Computed values

Calculations on orthorhombic B4ReTa3 [Pmm2] with PBE yield a density of 14.56 g/cm³, an energy above competing phases of 70 meV/atom, a cohesive energy of 7.80 eV/atom and a states at Fermi level of 0.36 per eV per atom. As measured, NaSbSe2 (β, NaCl type, high-temperature modification, Fm-3m) has a density of 4.73 g/cm³ (X-ray density). With r2SCAN, we obtain for monoclinic NaSbSe2 [P2_1/c] a density of 4.45 g/cm³, an energy above competing phases of 14 meV/atom and a cohesive energy of 2.91 eV/atom. Calculations on rhombohedral Fe8TiZr3 [R3m] with r2SCAN yield a density of 7.32 g/cm³, an energy above competing phases of 2 meV/atom, a cohesive energy of 5.13 eV/atom and a states at Fermi level of 0.61 per eV per atom. With PBE, we obtain for triclinic cesium orthoborate (Cs3BO3) [P-1] (NM calculation) a density of 4.12 g/cm³ and a cohesive energy of 4.38 eV/atom. Calculations on scheelite europium arsenate with r²SCAN+rVV10 yield a density of 6.67 g/cm³, an energy above competing phases of -181 meV/atom and a cohesive energy of 5.19 eV/atom. Calculations on orthorhombic Ni2Y12Zn5 [Immm] with r2SCAN yield a density of 5.18 g/cm³, an energy above competing phases of 62 meV/atom, a cohesive energy of 3.71 eV/atom and a states at Fermi level of 0.45 per eV per atom. Calculations on hexagonal BCaRh2 [P6_222] with r2SCAN yield a density of 6.91 g/cm³, an energy above competing phases of 124 meV/atom, a cohesive energy of 5.28 eV/atom and a states at Fermi level of 0.40 per eV per atom. Calculations on wolframite-type MnO4Re with r2SCAN yield a density of 7.57 g/cm³, an energy above competing phases of 42 meV/atom, a cohesive energy of 5.52 eV/atom and a states at Fermi level of 0.32 per eV per atom. Calculations on orthorhombic GaGeKS4 [Ama2] with r2SCAN yield a density of 2.74 g/cm³, an energy above competing phases of -35 meV/atom and a cohesive energy of 3.67 eV/atom. Calculations on tetragonal ErIrPtSi2 [P4/nmm] with PBE yield a density of 11.91 g/cm³ and a states at Fermi level of 0.52 per eV per atom. With r2SCAN, we obtain for orthorhombic NaO4RhSn [Imma] a density of 5.76 g/cm³, an energy above competing phases of 20 meV/atom and a cohesive energy of 4.57 eV/atom. With r2SCAN, we obtain for monoclinic Ag4GdMg5 [C2/m] a density of 5.85 g/cm³, an energy above competing phases of 47 meV/atom, a cohesive energy of 2.57 eV/atom and a states at Fermi level of 0.44 per eV per atom. Calculations on monoclinic HLu2NbO6 [P2_1/c] with r2SCAN yield a density of 7.81 g/cm³, an energy above competing phases of 39 meV/atom and a cohesive energy of 6.60 eV/atom. Calculations on hexagonal B6GdTi2 [P6/mmm] with r2SCAN yield a density of 6.06 g/cm³, a cohesive energy of 6.52 eV/atom and a states at Fermi level of 0.19 per eV per atom. With r²SCAN+U, we obtain for monoclinic CrCuO5P [C2/c] a density of 4.47 g/cm³ and an energy above competing phases of 11 meV/atom. Calculations on hexagonal LuS2Tl [P6_3/mmc] with r²SCAN+rVV10 yield a density of 7.50 g/cm³ and a cohesive energy of 4.96 eV/atom.